[DFT (PBEsol)] cubic thallium lead iodide (space group Pm-3m): hole effective mass (harmonic mean over directions) = 0.134 m_0
[DFT (PBEsol)] tetragonal LuLaMgO4 (space group I4mm), under 6 GPa (remark: doubtful): hole effective mass (harmonic mean over directions) = 2.354 m_0
[GLLB-SC] tetragonal ordered Hf0.25Zr0.75O2 (space group I-42m) (remark: doubtful): hole effective mass (harmonic mean over directions) = 1.449 m_0
[vdW-DF2] Cu2GaAlS4 (space group I-4), +2.25% biaxial strain in the (001) plane: hole effective mass (harmonic mean over directions) = 0.558 m_0, E(ε) − E(0) = 5.124 meV per atom, direction-averaged in-plane stress σip (positive for tension) = 1.695 GPa
[r2SCAN meta-GGA] tetragonal Hf2Sr2O5Te (space group I422): hole effective mass (harmonic mean over directions) = 0.384 m_0
[DFT (PBEsol)] trigonal Ge2SbScTe5 (space group P3m1): hole effective mass (harmonic mean over directions) = 0.108 m_0
[AM05] orthorhombic Ge3N2O3 (space group Cmc2_1) (remark: doubtful): hole effective mass (harmonic mean over directions) = 1.004 m_0
[GLLB-SC] monoclinic TiZrHf2O8 (space group Cm), -3% equibiaxial strain in (010) (remark: doubtful): hole effective mass (harmonic mean over directions) = 3.129 m_0
[optB86b-vdW] ZrSn3S4Se4 (space group P3m1), +2.4% biaxial strain in the (0001) plane, other dimensions held: hole effective mass (harmonic mean over directions) = 0.278 m_0
[DFT (PBEsol)] Ta2O5 (space group Cmmm), +0.5% biaxial strain in the (001) plane: hole effective mass (harmonic mean over directions) = 2.178 m_0, E(ε) − E(0) = 1.095 meV per atom, direction-averaged in-plane stress σip (positive for tension) = 2.898 GPa
[optB88-vdW] CuH2N (space group I-4), at 2 GPa: hole effective mass (harmonic mean over directions) = 2.519 m_0
[revTPSS] ZrHfO4 (space group Pmmn), on the lattice of ZrTiO4 (remark: doubtful): hole effective mass (harmonic mean over directions) = 1.125 m_0
[SCAN] AlBNAs (space group P-6m2), -0.5% biaxial strain in the (0001) plane: hole effective mass (harmonic mean over directions) = 0.236 m_0
[WC] ordered Hf0.5Zr0.5S2, sheet, in-plane strain: +3%, biaxial: hole effective mass (harmonic mean over directions) = 0.264 m_0
[revPBE] matlockite-type SrFCl (space group P4/nmm), -2.4% equibiaxial strain in (001): hole effective mass (harmonic mean over directions) = 1.504 m_0
[rev-vdW-DF2] famatinite-type Ga0.75Al0.25As, +3% strain applied along the [100] axis: hole effective mass (harmonic mean over directions) = 0.084 m_0
[DFT (PBEsol)] monoclinic ordered Ge0.5Si0.5O2 (space group P2_1), shear strain of +0.75% between the [001] and [010] directions (remark: doubtful): hole effective mass (harmonic mean over directions) = 2.717 m_0
[DFT-LDA] rhombohedral HfZrPb2O6 (space group R3m), -0.8% strain applied along the [0001] axis: hole effective mass (harmonic mean over directions) = 0.699 m_0, E(ε) − E(0) = 0.447 meV per atom, σ (uniaxial, tension positive) = -1.300 GPa
[DFT (PBEsol)] monoclinic ordered AlP0.75As0.25 (space group Cm): hole effective mass (harmonic mean over directions) = 0.316 m_0
[WC] tetragonal Be2HgSeTe2 (space group I-4m2): hole effective mass (harmonic mean over directions) = 0.220 m_0
[PBE+D3] orthorhombic AlGa2As3 (space group Imm2), uniaxially strained by +1.6% along [010], zero transverse strain: hole effective mass (harmonic mean over directions) = 0.105 m_0, E(ε) − E(0) = 2.349 meV per atom, σ (uniaxial, tension positive) = 1.992 GPa
[DFT (PBEsol)] orthorhombic ordered Zr0.25Ti0.75O2 (space group C222) (remark: doubtful): hole effective mass (harmonic mean over directions) = 2.417 m_0
[DFT (PBEsol)] willemite-II silicon nitride, -3% equibiaxial strain in (110) (remark: doubtful): hole effective mass (harmonic mean over directions) = 1.224 m_0
[WC] KNaHI (space group P4mm) (remark: doubtful): hole effective mass (harmonic mean over directions) = 2.027 m_0